Relaxed structures from a DFT study of the aqueous cleavage of the Si-H bond of Si(GeH3)3-H (a cluster model of SiGe) by water (helped by H3PO4); 3 further explicit waters

They can include metastable forms and fragments. Learned potentials proposed many of the starting structures.

The reactants' complex (3 Ge, 21 H, 8 O, 1 P and 1 Si atoms, singlet), relaxed in B3LYP-D4 in a continuum of water:
34
pbc="F F F"
Ge -2.446 0.005 1.88
Si -0.748 1.495 2.671
Ge -0.343 3.308 1.162
Ge 1.236 0.254 3.176
H -1.245 2.083 3.949
O -1.759 0.395 -1.812
O 2.039 0.377 -2.35
P 1.827 0.197 -0.813
O 2.243 -1.263 -0.423
O 2.988 1.132 -0.272
O 0.479 0.565 -0.307
O 0.303 -2.9 -0.126
O 1.044 -1.469 -3.817
O -1.116 -2.163 -2.321
H -3.284 -0.54 3.059
H -1.833 -1.201 1.144
H -3.413 0.711 0.904
H -0.786 4.638 1.82
H -1.142 3.158 -0.147
H 1.153 3.444 0.815
H 1.183 -1.16 2.565
H 2.496 0.96 2.622
H 1.432 0.107 4.702
H -2.52 0.546 -1.23
H -0.965 0.527 -1.236
H 1.631 -0.351 -2.952
H 1.463 -1.919 -0.274
H 2.951 1.288 0.69
H -0.291 -2.694 -0.894
H -0.21 -2.659 0.663
H 0.222 -1.781 -3.356
H 0.746 -1.128 -4.675
H -1.493 -1.258 -2.144
H -1.841 -2.701 -2.672

The products' complex (3 Ge, 21 H, 8 O, 1 P and 1 Si atoms, singlet), relaxed in B3LYP-D4 in a continuum of water:
34
pbc="F F F"
Ge -0.418 -1.066 3.296
Si 0.796 -1.265 1.239
Ge 2.966 -2.193 1.644
Ge -0.411 -2.679 -0.275
H 0.119 -1.881 -4.91
O -0.011 4.205 -0.243
O -0.767 2.683 -2.353
P -0.522 1.225 -2.493
O -1.627 0.315 -1.868
O 0.874 0.744 -1.959
O -0.498 0.851 -4.029
O -0.413 2.253 1.534
O -2.482 0.831 0.477
O 1.01 0.262 0.563
H 0.171 0.051 4.183
H -0.338 -2.396 4.075
H -1.909 -0.748 3.05
H 2.837 -3.609 2.243
H 3.767 -1.32 2.634
H 3.778 -2.297 0.335
H -1.918 -2.353 -0.3
H 0.137 -2.567 -1.713
H -0.253 -4.147 0.183
H -0.237 3.051 0.96
H -0.242 3.675 -1.047
H 0.924 4.436 -0.35
H -1.953 0.529 -0.912
H -0.305 -0.084 -4.233
H 0.143 -1.997 -4.156
H -0.325 2.536 2.456
H -2.561 0.013 0.993
H -1.795 1.366 0.947
H 0.523 1.028 0.988
H 0.938 0.546 -0.961
